DFT results

compound & symmetry & system & method & result \\
\hline
monoclinic ScIrO4 (scandium iridium oxide) & P2/c & - & r2SCAN & enthalpy of formation -2.01 eV/atom \\
cubic intermetallic CsAg (110) surface & Pm-3m & slab: large & r2SCAN & *H2O adsorption energy ΔE from r2SCAN -0.56 eV; *NH3 adsorption energy ΔE from r2SCAN -0.37 eV; r2SCAN adsorption energy difference (H2O minus NH3) -0.195 eV \\
tetragonal ScRh3P (scandium rhodium phosphide) & I4mm & - & r2SCAN & theoretical density 8.24 g/cm^3; energy above the convex hull of competing phases 93 meV per atom; cohesive energy (E_coh) 5.62 eV/atom; DOS at the Fermi level 0.38 per eV per atom \\
cubic MoIn31P32 (molybdenum indium phosphide) & P-43m & - & r2SCAN+rVV10 & enthalpy of formation -0.32 eV/atom \\
MnAl2Si & P63/mmc & - & r2SCAN+rVV10 & enthalpy of formation -0.20 eV/atom \\
rhombohedral Ba3La4O9 (barium lanthanum oxide) & R3 & start: r²SCAN & GW (G0W0 from r2SCAN) & calculated bandgap energy 4.90 eV \\
NiCu2 & P-3m1 & - & PBEsol & V/N 10.9 A^3/atom \\
Cs4Mg3Cl10 & I4/mmm & - & r2SCAN+rVV10 & net spin moment 0.00 μB/atom \\